compound	symmetry	theory	result
NaInGe2O6 pyroxene	-	r2SCAN	principal component of the electric field gradient at the sodium site 1.09 ×10²¹ V/m²; ηQ(Na) 0.02; Na quadrupolar coupling magnitude 2.75 MHz; highest NQR transition frequency for Na 1.37 MHz; principal component of the electric field gradient at the indium site -16.1 ×10²¹ V/m²; ηQ(In) 0.13
La4SeBr5	C2/m, #12	r²SCAN+rVV10	principal component of the electric field gradient at the selenium site 2.73 ×10²¹ V/m²; ηQ(Se) 0.02
TiAl2Si	I4/mmm, #139	r2SCAN	principal component of the electric field gradient at the titanium site -3.53 ×10²¹ V/m²; ηQ(Ti) 0.00; Ti quadrupolar coupling magnitude 21.1 MHz; highest NQR transition frequency for Ti 4.52 MHz; principal component of the electric field gradient at the aluminum site 0.31 ×10²¹ V/m²; ηQ(Al) 0.00
PbCo2(HPO3)3	Cm, #8	r²SCAN+U	principal component of the electric field gradient at the lead site -7.43 ×10²¹ V/m²; ηQ(Pb) 0.07
AgMg3Cl8	C2/m	r²SCAN+rVV10	principal component of the electric field gradient at the silver site -11.8 ×10²¹ V/m²; ηQ(Ag) 0.06
KSrMnI5	C2/c, #15	r²SCAN+U+rVV10	principal component of the electric field gradient at the potassium site 1.61 ×10²¹ V/m²; ηQ(K) 0.31; K quadrupolar coupling magnitude 2.35 MHz; highest NQR transition frequency for K 1.19 MHz; principal component of the electric field gradient at the strontium site -4.30 ×10²¹ V/m²; ηQ(Sr) 0.33
Rh3PdZn4	I4/mmm, #139	r2SCAN	principal component of the electric field gradient at the palladium site 0.93 ×10²¹ V/m²; ηQ(Pd) 0.00; Pd quadrupolar coupling magnitude 14.9 MHz; highest NQR transition frequency for Pd 4.48 MHz; principal component of the electric field gradient at the zinc site -0.73 ×10²¹ V/m²; ηQ(Zn) 0.91
K2AgSrCl5	Cmc21, #36	r²SCAN+rVV10	principal component of the electric field gradient at the silver site 9.65 ×10²¹ V/m²; ηQ(Ag) 0.50; principal component of the electric field gradient at the strontium site 2.05 ×10²¹ V/m²; ηQ(Sr) 0.30; Sr quadrupolar coupling magnitude 15.1 MHz; highest NQR transition frequency for Sr 2.50 MHz
V6RuRh	Cmmm, #65	r2SCAN	principal component of the electric field gradient at the ruthenium site 10.2 ×10²¹ V/m²; ηQ(Ru) 0.04; Ru quadrupolar coupling magnitude 114 MHz; highest NQR transition frequency for Ru 34.2 MHz; principal component of the electric field gradient at the rhodium site 7.32 ×10²¹ V/m²; ηQ(Rh) 0.11
MnRu3	P63/mmc, #194	r2SCAN	principal component of the electric field gradient at the manganese site -0.57 ×10²¹ V/m²; ηQ(Mn) 0.00; Mn quadrupolar coupling magnitude 4.54 MHz; highest NQR transition frequency for Mn 1.36 MHz; principal component of the electric field gradient at the ruthenium site -1.13 ×10²¹ V/m²; ηQ(Ru) 0.77
Mg4Pt15In	P4/mmm, #123	r2SCAN	principal component of the electric field gradient at the indium site 1.49 ×10²¹ V/m²; ηQ(In) 0.00; In quadrupolar coupling magnitude 27.8 MHz; highest NQR transition frequency for In 4.64 MHz
NbPd2Pt4	C2/m, #12	r2SCAN	principal component of the electric field gradient at the niobium site 2.98 ×10²¹ V/m²; ηQ(Nb) 0.68; Nb quadrupolar coupling magnitude 23.0 MHz; highest NQR transition frequency for Nb 3.69 MHz; principal component of the electric field gradient at the palladium site -3.93 ×10²¹ V/m²; ηQ(Pd) 0.93
Sc8PSe4S3	R-3m	r2SCAN	principal component of the electric field gradient at the phosphorus site -0.17 ×10²¹ V/m²; ηQ(P) 0.00; principal component of the electric field gradient at the sulfur site 0.52 ×10²¹ V/m²; ηQ(S) 0.78; S quadrupolar coupling magnitude 0.877 MHz; highest NQR transition frequency for S 0.481 MHz
SrAuZn	P-6m2, #187	r2SCAN	principal component of the electric field gradient at the strontium site -3.49 ×10²¹ V/m²; ηQ(Sr) 0.00; Sr quadrupolar coupling magnitude 25.8 MHz; highest NQR transition frequency for Sr 4.29 MHz; principal component of the electric field gradient at the zinc site 7.86 ×10²¹ V/m²; ηQ(Zn) 0.00
CuTaS2	P63/mmc, #194	r2SCAN	principal component of the electric field gradient at the copper site -9.08 ×10²¹ V/m²; ηQ(Cu) 0.00; Cu quadrupolar coupling magnitude 48.3 MHz; highest NQR transition frequency for Cu 24.1 MHz; principal component of the electric field gradient at the tantalum site -10.9 ×10²¹ V/m²; ηQ(Ta) 0.00
RbBeScSe3	Cmcm, #63	r²SCAN+rVV10	principal component of the electric field gradient at the rubidium site 3.01 ×10²¹ V/m²; ηQ(Rb) 0.86; Rb quadrupolar coupling magnitude 9.70 MHz; highest NQR transition frequency for Rb 5.42 MHz; principal component of the electric field gradient at the beryllium site -0.27 ×10²¹ V/m²; ηQ(Be) 0.59
B-Ta2O5	C2/c	r2SCAN	principal component of the electric field gradient at the tantalum site 12.4 ×10²¹ V/m²; ηQ(Ta) 0.57; Ta quadrupolar coupling magnitude 949 MHz; highest NQR transition frequency for Ta 196 MHz
MnCr2Se4	C2/m, #12	r2SCAN	principal component of the electric field gradient at the manganese site -1.42 ×10²¹ V/m²; ηQ(Mn) 0.62; Mn quadrupolar coupling magnitude 11.3 MHz; highest NQR transition frequency for Mn 3.19 MHz; principal component of the electric field gradient at the chromium site 0.83 ×10²¹ V/m²; ηQ(Cr) 0.38
CaYAlO4	I4mm, #107	r2SCAN	principal component of the electric field gradient at the calcium site -3.13 ×10²¹ V/m²; ηQ(Ca) 0.00; Ca quadrupolar coupling magnitude 3.09 MHz; highest NQR transition frequency for Ca 0.661 MHz; principal component of the electric field gradient at the yttrium site -9.73 ×10²¹ V/m²; ηQ(Y) 0.00
Nb6Mo	C2/m, #12	r2SCAN	principal component of the electric field gradient at the molybdenum site 0.78 ×10²¹ V/m²; ηQ(Mo) 0.64; Mo quadrupolar coupling magnitude 0.413 MHz; highest NQR transition frequency for Mo 0.116 MHz
Ta3NiAl2N	Fd-3m, #227	r2SCAN	principal component of the electric field gradient at the nitrogen site -0.16 ×10²¹ V/m²; ηQ(N) 0.00; N quadrupolar coupling magnitude 0.077 MHz; highest NQR transition frequency for N 0.058 MHz
Ce2Pt2In	P4/mbm, #127	r2SCAN	principal component of the electric field gradient at the indium site 7.30 ×10²¹ V/m²; ηQ(In) 0.00; In quadrupolar coupling magnitude 136 MHz; highest NQR transition frequency for In 22.7 MHz
V3C	Cmcm, #63	r2SCAN	principal component of the electric field gradient at the carbon site 1.09 ×10²¹ V/m²; ηQ(C) 0.02
Ca2ZnOsO6	P21/c, #14	r2SCAN	principal component of the electric field gradient at the calcium site -2.12 ×10²¹ V/m²; ηQ(Ca) 0.08; Ca quadrupolar coupling magnitude 2.09 MHz; highest NQR transition frequency for Ca 0.447 MHz; principal component of the electric field gradient at the zinc site 1.75 ×10²¹ V/m²; ηQ(Zn) 0.54